Q: What does LAK + Landauer transport give for S at the Σ3 STGB (boundary plane (111), tilt axis [1-10]) in bcc Mo (interstitial, 5.82 solute atoms per nm²) (remark: the same calculation in r2SCAN missed its lab check on pure metals' clean boundaries; the solute changed the boundary's structure; may not be converged)?
A: The excess specific resistance relative to the clean boundary is 0.6 fΩ m², the RA product is 1.41 fΩ m², the mean electron reflectivity is 62.1 % and the specific Landauer conductance (per unit area) is 0.4409 ×10¹⁵ S/m².

Q: What does PBEsol on HSE06 geometries give for a P–N defect pair (P(Si)–N(i)) in 4H-carborundum (4H polytype, charge +1, spin 1/2, on the quasi-cubic site of Si, about C1 symmetry, nucleus: C with 4 Si at 1.86 to 1.88 Å, 2.83 Å from the atom with the most spin, mean of 2 alike)?
A: The isotropic HFCC for ¹³C is 12.1 MHz, the dipolar ¹³C hyperfine coupling constant T (A∥ = a_iso + 2T) is 2.76 MHz and the net spin within the atom's Voronoi cell is 0.026 electrons.

Q: What does transition-state theory on r²SCAN+rVV10 give for the reaction Ge-H* + PH3 → Ge-PH2* + H2 on Si0.5Ge0.5(100)-(2×1):H (1 H per dimer atom) (1.22 nm² cell, gas at 10 Pa) (remark: this method missed its lab check on sticking probabilities; one random arrangement of the alloy; with estimated vibrations)?
A: The log10(ν / s⁻¹) of the reaction out of the adsorbed state at 250 °C is 11.0 and the log10 k_fwd (k_fwd in s⁻¹, adsorbed reactant) at 250 °C is -8.2.

Q: What does ωB97M-V//PBE0-D3(BJ) give for the gas-phase reaction Rh(MeCp)(chd) → Rh(cyclo[CH2CHCHCHCHCH]) + cyclo[C(CH3)CHCH2CHCH] (chd: 1,3-cyclohexadiene) (remark: this method missed its lab check on main-group barriers; the saddle lies below the separated products)?
A: The enthalpy of activation at 298 K for a single step is 320.1 kJ/mol.

Q: What does ωB97M-V/SMD//B3LYP-D4 give for the splitting of the silicon model compound SiH2(SiH3)-SiH3 at the Si-Si bond by the H2F3⁻ anion in water (3 further explicit waters, etchant at 1 mol/L, associative path) (remark: this method missed its lab check; the change with temperature is unreliable)?
A: The maximum Gibbs energy rise from the reactants or any minimum to a later transition state at 80 °C is 109.7 kJ/mol and the log10 of the Eyring rate constant per bond (s⁻¹) at 80 °C and 1 M etchant is -3.4.

Q: What does rev-vdW-DF2 give for OH on the nitrogen site in freestanding monolayer h-BN (remark: a lower bound, as the guest's own compounds aren't counted; not checked against measurements)?
A: The formation energy of the defect in its neutral state, B-rich, with O from O2 gas and H from H2 gas is -3.18 eV and the formation energy of the defect in its neutral state, N-rich, with O from O2 gas and H from H2 gas is -0.63 eV.

Q: What does scalar-relativistic CCSD(T) give for the isolated neutral Ti–Zr diatomic system (lowest electronic state found, relative to the separate atoms) (remark: not checked against measurements)?
A: The interatomic potential at 0.35 Å is 4174.4 eV, the interatomic potential at 0.4 Å is 2873.5 eV, the interatomic potential at 0.45 Å is 2053.3 eV, the interatomic potential at 0.5 Å is 1512.6 eV, the interatomic potential at 0.6 Å is 867.2 eV and the interatomic potential at 0.7 Å is 519.2 eV.

Q: What does PBE0-D3(BJ) on r²SCAN+rVV10 geometries give for the reaction Al-O + H2S → Al-SH + H-O of one molecule with one Al-O bond in vitreous Al2O3 (at one 1.82 Å bond picked as typical, with the attacked Al bonded to 5 O, and the leaving O to 3 Al at angles of 118° and 132° to the bond) (remark: the same calculation in r2SCAN+rVV10 missed its lab check on reaction energies; a learned potential made the glass; other bonds change too; the search is unsure in glasses with a metal; the attacked bond doesn't fully break; includes a lasting rearrangement of the glass)?
A: The energy change on reaction, starting from the free gas and the gas-free glass (negative when favoured) is 2.54 eV.

Q: What does DFT (r2SCAN) give for W on the In site (W(In)) in zinc-blende indium monophosphide (charge +1, 2 unpaired electrons)?
A: The W–P distance to the 4 nearest P neighbors is 2.37 angstrom and the spring constant along the W–P axis for each of the 4 nearest P atoms is 9.5 eV/Å².

Task: estimate the hybrid DFT (HSE06) result for Y3Pd2 in R-3 (r2SCAN structure) (remark: a lower, magnetic state may exist).
Answer: ρ₀λ product along a (constant mean free path approximation) 32.4 ×10⁻¹⁶ Ω m², product of bulk resistivity and electron mean free path for current along c, with constant mean free path 23.3 ×10⁻¹⁶ Ω m² and ρ_0λ from the directionally averaged conductivity in the constant-mean-free-path approximation 28.7 ×10⁻¹⁶ Ω m²

Task: estimate the HSE06 (partly with r²SCAN force constants) + T-matrix and Boltzmann transport result for a vacancy on Si's site in beta-Si3N4 in P63/m (charge -4, no free-carrier scattering, averaged over directions) (remark: the same calculation in r2SCAN missed its lab check on dopants that give free carriers; the defect's scattering is probably a little low; this method makes the pure crystal's conductivity far too high; a defect's relative effect may be much too large; a lower structure may have been missed; this charge state may not be the stable one).
Answer: concentration of defects at which the phonon thermal conductivity at 300 K falls by 10% 3.9e+18 cm⁻³ and concentration of defects at which the phonon thermal conductivity at 300 K falls by 50% 5.6e+19 cm⁻³

Task: estimate the r²SCAN on HSE06 geometries result for a N–F defect pair (N(O)–F(i)) in alpha-quartz silicon(IV) oxide (charge +1, spin 1/2, about C1 symmetry, nucleus: O with 2 Si at 1.58 to 1.64 Å, 2.63 Å from the atom with the most spin) (remark: in a test radical the isotropic part was over 25% off the all-electron value).
Answer: ¹⁷O isotropic hyperfine coupling constant -5.97 MHz and anisotropic ¹⁷O hyperfine coupling constant b (A∥ = a + 2b) -4.87 MHz

Q: What does DFT (r2SCAN) give for a Ga atom (neighbours O at 1.86, 1.86 and 1.86 Å; H at 1.54 Å; nearest metal Zn at 3.16 Å; 1.54 Å from the defect) at an O vacancy holding two H (charge 0; as two H on metals; the missing O was bonded to 2 In, 1 Ga and 1 Zn; nearest metals Zn at 2.0 Å, Ga at 2.4 Å, In at 2.5 Å, In at 2.5 Å and Ga at 3.3 Å) in amorphous InGaZnO4 of low density (4.75 g/cm³) (remark: such values missed their lab check; a learned potential made the glass)?
A: The nuclear quadrupole coupling constant C_Q of ⁷¹Ga is -19.8 MHz and the quadrupole asymmetry parameter η is 0.61.

Task: estimate the PBEsol + Boltzmann transport result for Al-terminated L12 Al3Sc(100) with a flat, clean surface (134 Å² surface cell) (remark: the same calculation in r2SCAN missed its lab check on pure metals).
Answer: diffusivity of surface scattering, 1 - p (0 if perfectly specular) 0.019, surface-scattering contribution to the resistivity–thickness product per surface, thick-film limit 0.50 μΩ cm nm, 1 - p, unrelaxed (0 for a specular surface) 0.024 and surface-scattering contribution to the resistivity–thickness product per surface, thick-film limit, for fully diffuse scattering (p = 0) 26.62 μΩ cm nm

Task: estimate the PBE0-D3(BJ)//ωB97X-D3(BJ) result for gaseous SeMe (name: methylselenium) (remark: not checked against measurements).
Answer: IP_vert 8.83 eV, IE_ad 8.81 eV, EA_v 1.62 eV, EA_adiab 1.63 eV and E(neutral) − E(anion) at the anion's equilibrium geometry 1.68 eV

Task: estimate the hybrid DFT (HSE06) result for Si on Se's site in zinc-blende ZnSe in F-43m (with the pure elements as reservoirs) (remark: not checked against measurements).
Answer: E_form at the VBM (q = -2) 7.76 eV

Task: estimate the RPA+rSE@PBEsol//r²SCAN+rVV10 result for HCl on OH/H-terminated Si(100)-(2×1), one of each per dimer, with the OH groups all on one side of the dimer row (coverage 0.85 per nm², intact) (remark: not checked against measurements).
Answer: energy of adsorption, negative when adsorption is favorable -0.47 eV

Q: What does harmonic transition-state theory on r²SCAN+rVV10//rev-vdW-DF2 give for Ni(CH2CHCH2)2(a) → Ni(CH2CHCH2)(CH2CHCH)(a) + H(a) on NiSi(111)-Ni/Si (remark: the same calculation in rev-vdW-DF2 missed its lab check on barriers)?
A: The log10 of the forward rate coefficient in s⁻¹ at 200 °C is 1.6, the log10 of the forward rate coefficient in s⁻¹ at 300 °C is 3.6, the log10 of the forward rate coefficient in s⁻¹ at 400 °C is 5.0, the log10 k_b (s⁻¹ per site, unit coverages) at 300 °C is -5.3 and the log10 of the reactive uptake coefficient per gas-surface collision at T = 300 °C is 0.0.

Q: What does r²SCAN-D4/SMD//B3LYP-D4 give for the aqueous cleavage of the Si-C bond of Si(OH)3-CH2NH2 (a cluster model of a low-k film, as made or after a plasma) by F⁻ (3 further explicit waters, etchant at 1 mol/L, associative path) (remark: this method missed its lab check)?
A: The maximum Gibbs energy rise from the reactants or any minimum to a later transition state at 25 °C is 103.3 kJ/mol and the log10 of the Eyring rate constant per bond (s⁻¹) at 25 °C and 1 M etchant is -5.3.

Q: What does rev-vdW-DF2//r²SCAN+rVV10 give for the reaction Zr* + 4 F* + CH3OH(g) → Zr vacancy + ZrF3(OCH3)(g) + HF(g) at a top Zr atom (originally bonded to already come out onto the surface, 6.4 Å from its site, and has 6 F) on fluorine-terminated m-ZrO2(-111) with a F surface density of 18.0 nm⁻² (in a rebuilt form of the surface, 1.33 nm² cell) (remark: r2SCAN+rVV10 missed its lab check on which materials etch; the surface has many rebuilt forms, and lower ones may exist; the surface is metastable, as it has a lower form)?
A: The ΔE_rxn per atom removed (overall reaction) is 2.35 eV.

Task: estimate the ωB97M-V//ωB97X-D3(BJ) result for the gas-phase dissociation SnF4(NMe3)⁻ → SnF3(NMe3) + F⁻ (remark: not checked against measurements).
Answer: fragmentation energy at 0 K 2.88 eV

Task: estimate the ωB97M-V//ωB97X-D3(BJ) result for the gas-phase dissociation Me2S⁺ → CH3SCH2⁺ + H (parent molecule: dimethyl sulfide) (remark: not checked against measurements).
Answer: fragmentation energy at 0 K 2.34 eV

Task: estimate the HISS result for a vacant Si site near the interface between a pseudomorphic Si0.75Ge0.25 layer and its Si(001) substrate (7.5 Å into the Si from interface 1, at a site bonded to 4 Si) (remark: one site in one model; one charge is only metastable; the same calculation in HSE06 missed its lab check).
Answer: energy of the +2/+1 transition level relative to the valence-band edge of Si0.75Ge0.25 -0.10 eV

Q: What does r²SCAN+rVV10 give for an unsupported 5-cation-layer (111) slab cleaved from ferroelectric o-HfO2 (Pca21) (polar axis c, with 5 H2O taken up on each face per 45 Å² cell) (remark: not checked against measurements)?
A: The parent-crystal ΔE vs. bulk monoclinic (P21/c) is 44.8 meV per cation.

Q: What does harmonic transition-state theory on optB88-vdW//rev-vdW-DF2 give for the surface reaction TiCl4(ads) + SiI3(ads) → TiCl3(ads) + SiClI3(ads) on Si-terminated C54 TiSi2(111) (remark: the same calculation in rev-vdW-DF2 missed its lab check on barriers; further bonds break past the saddle)?
A: The 200 °C forward rate constant per site at unit coverages, log10(k/s⁻¹) is 4.7, the 300 °C forward rate constant per site at unit coverages, log10(k/s⁻¹) is 6.2, the 400 °C forward rate constant per site at unit coverages, log10(k/s⁻¹) is 7.1 and the log10 k_b (s⁻¹ per site, unit coverages) at 300 °C is 13.0.

Q: What does DFT (PBEsol) give for the Σ5 (210)[001] symmetric tilt grain boundary in bcc Fe (remark: the same calculation in r2SCAN missed its lab check; the boundary has opposed moments)?
A: The GB energy is 1.922 J/m².

Q: What does r²SCAN on HSE06 geometries give for a vacancy–H defect pair (Vac(Hf)–H(i)) in tetragonal HfSiO4 (hafnium(IV) silicate) in I41/amd (charge 0, spin 1/2, about C1 symmetry, nucleus: H with 1 O at 0.97 Å, part of the defect, 2.74 Å from the atom with the most spin) (remark: this charge is never the stable one)?
A: The isotropic component of the ¹H hyperfine tensor is 0.04 MHz, the T(¹H) (A∥ = A_iso + 2T) is 2.95 MHz and the net spin within the atom's Voronoi cell is 0.000 electrons.

Q: What does LAK give for the N_O substitutional defect in the TiN(001)/m-HfO2(010)/TiN(001) heterostructure (10.0 Å from the electrode's outer plane at interface 1, in the monoclinic HfO2, at a site bonded to 3 Hf, 9.4×10¹³ per cm²) (remark: one site in one model)?
A: The defect charge state in electronic equilibrium with the electrode is -1 e, the Bader charge transfer from defect to electrode, in electrons gained by the electrode is -0.47 and the charge state of the N atom by Bader charge partitioning is -1.72 e.

Q: What does rev-vdW-DF2 give for SiF4 adsorbed on bare RuAl(110) (coverage 1.00 per nm², intact) (remark: the same calculation in r2SCAN+rVV10 missed its lab check; partly dissociated, with a bond stretched by over 18%; at best metastable, as a reacted form is lower in r2SCAN+rVV10)?
A: The energy of adsorption, negative when adsorption is favorable is -0.45 eV.

Task: estimate the r²SCAN+rVV10 result for a C atom (bonded to 2 O and C) of intact adsorbed CF3COOH on (0001) face of ruthenium with 25% of its hcp hollows filled by oxygen in a 2×2 superstructure (coverage 0.99 per nm²).
Answer: shortest C-O bond distance 1.23 angstrom, largest bond length d(C–O) 1.29 angstrom, C–C bond length 1.54 angstrom and vertical distance above the highest heavy atom of the adsorbate-free surface 2.0 angstrom

Q: What does RPBE//rev-vdW-DF2 give for atomic chlorine adsorbed on iridium (111) with oxygen preadsorbed at 9.7 atoms/nm² (1.03 nm² cell) (remark: the same calculation in rev-vdW-DF2 missed its lab check on clean surfaces; the layer rearranges into a higher form than its reference, and a lower one may exist; the search may have missed a lower arrangement of the layer)?
A: The E_ad (negative = bound) is -1.83 eV and the change in adsorption energy relative to the clean surface (positive = weaker binding) is 0.74 eV.

Q: What does DFT (r2SCAN) give for an O atom (neighbours Ga at 1.85 Å (which has 4 O), Zn at 1.96 Å (3 O), Zn at 1.99 Å (3 O), Zn at 1.99 Å (4 O); 2.73 Å from the defect) at an O vacancy holding one H (charge +1; as H on metal; the missing O was bonded to 1 Ga and 3 Zn; nearest metals Ga at 1.7 Å, Zn at 1.9 Å, Zn at 2.5 Å, Zn at 2.6 Å and Zn at 3.2 Å) in amorphous In-Ga-Zn oxide (In:Ga:Zn = 1:1:4) (remark: not checked against measurements; a learned potential made the glass; includes a lasting rearrangement of the glass; without the cell's charged background, about 0.2 eV higher per unit of positive charge; with the core hole its sign may differ)?
A: The initial-state O 1s binding energy relative to the average for oxygen in the defect-free film is 0.18 eV and the change in the atom's initial-state O 1s binding energy on introducing the defect is 0.61 eV.